{"compound": "an isolated pair of neutral H and Mg atoms", "system": "lowest electronic state found, positive if the Mg end is positive", "method": "scalar-relativistic r²SCAN", "dipole moment μ at an interatomic distance of 0.05 Å [D]": -0.05, "dipole moment μ at an interatomic distance of 0.07 Å [D]": -0.09, "dipole moment μ at an interatomic distance of 0.1 Å [D]": -0.14, "dipole moment μ at an interatomic distance of 0.125 Å [D]": -0.19, "dipole moment μ at an interatomic distance of 0.15 Å [D]": -0.24, "dipole moment μ at an interatomic distance of 0.2 Å [D]": -0.32}
{"compound": "silver–iodine neutral-atom pair in isolation", "system": "lowest electronic state located, positive if the negative end points away from I", "method": "scalar-relativistic r²SCAN", "dipole moment μ at an interatomic distance of 2.4 Å [D]": -4.39}
{"compound": "calcium–cadmium neutral-atom pair in isolation", "system": "lowest electronic state located, positive if the negative end points away from Cd", "method": "scalar-relativistic r²SCAN", "dipole moment μ at an interatomic distance of 3.25 Å [D]": 0.18}
{"compound": "silver–mercury neutral-atom pair in isolation", "system": "lowest electronic state located, positive if the negative end points away from Hg", "method": "scalar-relativistic r²SCAN", "dipole moment μ at an interatomic distance of 0.9 Å [D]": 1.26, "dipole moment μ at an interatomic distance of 1 Å [D]": 0.05, "dipole moment μ at an interatomic distance of 1.1 Å [D]": -0.56, "dipole moment μ at an interatomic distance of 1.2 Å [D]": -0.37, "dipole moment μ at an interatomic distance of 1.3 Å [D]": 1.03, "dipole moment μ at an interatomic distance of 1.4 Å [D]": 0.18}